When substitutional tungsten on the hafnium site complexed with substitutional silicon on the hafnium site (W_Hf–Si_Hf) in HfZrO4 [Pc, #7] (polar orthorhombic phase, Hf and Zr in alternate (001) planes, charge -1, spin 3/2, about C1 symmetry, nucleus: O with 2 Zr at 2.00 to 2.14 Å and 1 W at 2.06 Å, 2.06 Å from the atom with the most spin) is calculated with HSE, the principal ¹⁷O hyperfine value (smallest in size) is 0.30 MHz, the principal ¹⁷O hyperfine value (middle in size) is -4.76 MHz, the principal ¹⁷O hyperfine value (largest in size) is -5.95 MHz and the core-polarization part of the isotropic ¹⁷O hyperfine coupling is 1.19 MHz.
We ran HSE on Au on Al's site in α-Al2O3 [R-3c] (charge +1, spin 1/2, about C1 symmetry, nucleus: O with 3 Al at 1.86 to 2.00 Å and 1 Au at 1.97 Å, 1.97 Å from the atom with the most spin) and found that its principal ¹⁷O hyperfine value (smallest in size) is -5.50 MHz, its principal ¹⁷O hyperfine value (middle in size) is -5.58 MHz, its principal ¹⁷O hyperfine value (largest in size) is -20.2 MHz and its core-polarization part of the isotropic ¹⁷O hyperfine coupling is 3.38 MHz.
When an oxygen interstitial complexed with substitutional tin on the hafnium site (O_i–Sn_Hf) in monoclinic HfO2 [P21/c, #14] (charge +1, spin 1/2, about C1 symmetry, nucleus: O with 1 Sn at 2.03 Å, 2 Hf at 2.08 to 2.13 Å and 1 O at 2.32 Å, 2.32 Å from the atom with the most spin) is calculated with HSE, the principal ¹⁷O hyperfine value (smallest in size) is -2.01 MHz, the principal ¹⁷O hyperfine value (middle in size) is -2.36 MHz, the principal ¹⁷O hyperfine value (largest in size) is -38.8 MHz and the core-polarization part of the isotropic ¹⁷O hyperfine coupling is 10.0 MHz.